Measurements on unstrained ErAl2 (Fd-3m) find a density of 6.203 g/cm³ (X-ray density). At the GGA-PBEsol level, ErAl2 in Fd-3m (+0.8% biaxial strain in the (001) plane) shows a density of 6.158 g/cm³, a mean distance to the nearest neighbour of 2.915 Å, a shortest distance from Er to its first shell of neighbours of 3.227 Å, a longest distance from Er to its first shell of neighbours of 3.384 Å and a strain normal to the (001) plane of -0.233 %. At the r²SCAN level, orthorhombic Ti₂VSi₃ in Amm2 (-1% biaxial strain in the (010) plane) shows a volume of 13.7 Å³ per atom. At the TASK level, hexagonal W₃GaC₂ in P6₃/mmc (-2.4% biaxial strain in the (0001) plane, other dimensions held) shows a density of states within about 0.4 eV of the Fermi level of 0.559 states/eV per atom. At the DFT-LDA level, monoclinic KAgGe₂H₆ in Pm (remark: doubtful: it relaxed to a cell whose proportions differ from the given one's by over 8%) shows a hole mass (harmonic mean over directions) of 0.523 m_e. At the mBJ level, orthorhombic InAl₄AsSb₄ in Imm2 shows a hole mass (harmonic mean over directions) of 0.225 m_e. According to PBEsol+DMFT, MgRh2CoC in P4/mmm has a largest lasting moment of a d shell in the paramagnet of 0.889 μB, a largest instantaneous moment of a d shell of 1.538 μB and a mass enhancement of the quasiparticles of 2.620. At the r²SCAN level, orthorhombic NbZr₂Ru₄Ge₂Si₂ in Immm shows a density of states within about 0.4 eV of the Fermi level of 0.517 states/eV per atom. According to SevenNet-l3i5 (machine-learned potential), RuAs4 in C2221 has a lowest optical phonon at the zone centre (negative if imaginary) of 67.02 cm⁻¹. According to PET-OMat-S (machine-learned potential), cubic Co₂InGe in Fm-3m has a volume of 14.0 Å³ per atom. At the DFT-LDA level, tetragonal Ta₃Nb₄ in I4/mmm shows a density of states within about 0.2 eV of the Fermi level of 1.481 states/eV per atom. According to GW (G₀W₀@PBE), CsCl-type RhIn in Pm-3m (+1% biaxial strain in the (110) plane) has a calculated band gap of 0.00 eV. At the HSE level, monoclinic SrZn₅Se₆ in C2/m shows a calculated band gap of 1.77 eV. When MgS (niningerite, Fm-3m) is measured, the formation enthalpy is -348 kJ/mol (298.15 K). According to PET-OMAD-S (machine-learned potential), hexagonal MgS (magnesium monosulfide) in P6₃mc (started as P63mc) has a formation energy of -1.42 eV per atom. At the r²SCAN level, monoclinic RbNaNiO₂ in C2/m shows a largest spin moment on one atom of 1.380 μB. At the MGGAC level, tetragonal FeGeAl in I4mm shows a net magnetic moment of 0.33 μB per atom. At the r²SCAN level, HfZrTi2O8 in Cm (-0.8% biaxial strain in the (001) plane) shows a hole mass (harmonic mean over directions) of 1.769 m_e, an energy relative to the unstrained cell of 1.444 meV/atom and a mean in-plane stress, positive in tension of -2.031 GPa. At the BLYP level, tetragonal TaCr₈ in I4/mmm (+3.38% shear strain between [100] and [001]) shows a calculated band gap of 0.00 eV. According to r²SCAN, TaNb2WC4 in R3m has a volume of 11.0 Å³ per atom. According to HSE, monoclinic CoNi₂Cu₃Al₆ in Pm has a net magnetic moment of 0.09 μB per atom. At the GGA-PBEsol level, cubic Ba₂GaVO₆ in Fm-3m shows a formation energy of -2.62 eV per atom. According to rVV10, triclinic YGaI₂Cl₂ in P-1 (-1% biaxial strain in the (001) plane) has a volume of 34.8 Å³ per atom. At the GGA-PBEsol level, cubic TiCoBi in F-43m (remark: without LO-TO splitting) shows a highest zone-center phonon frequency of 241 cm⁻¹. At the r²SCAN level, rhombohedral CdHfO₃ (cadmium hafnate) in R-3 shows a calculated band gap of 3.56 eV. At the r²SCAN level, monoclinic Mg₂CdZnS₄ in Cm (at 6 GPa) shows a longest distance from Mg to its first shell of neighbours of 2.385 Å and a change in volume of -7.555 %.